Simulation summary

When RbMg2Cl5 [Cmcm] is calculated with r²SCAN+rVV10 shifted to the HSE06 gap, the refractive index for 589 nm light polarised parallel to the a-axis is 1.72, the real part of the refractive index for E ∥ b at 589 nm is 1.71 and the refractive index nc at 589 nm is 1.72.